amorphous InGaZnO₄ with 6.9 OH/nm², reaction O-H* + HfCl4 → O-HfCl3* + HCl at a full inhibitor layer of aniline (bound by aniline + OH* → C6H6N* + H2O; 4.3 per nm²), less one molecule per cell,, surface cell area 1.16 nm², p = 10 Pa
functional: transition-state theory on HSE06-D3(BJ)//r2SCAN+rVV10
remark: not checked against measurements; from a constrained structure, not a true saddle; one patch of a glass that a learned potential made; the slab has a lower form; with estimated vibrations
log10 of the net rate per site in s⁻¹, ignoring competing reactions (150 °C): 0.3
log10 of the net rate per site in s⁻¹, ignoring competing reactions (250 °C): 1.1
log10 of the net rate per site in s⁻¹, ignoring competing reactions (350 °C): 0.6

methylated amorphous SiO2 (a model of SiOCH), with 2.8 Si-CH3 and 1.4 OH per nm², trichloro(cyclopentadienyl)hafnium adsorbed, 1.45 nm² cell, gas at 10 Pa
functional: transition-state theory on rev-vdW-DF2//r2SCAN+rVV10
remark: not checked against measurements; one patch of a glass that a learned potential made; the slab may have a lower form
log10 of the equilibrium fractional coverage by the intact molecule, ignoring reactions (250 °C): -9.7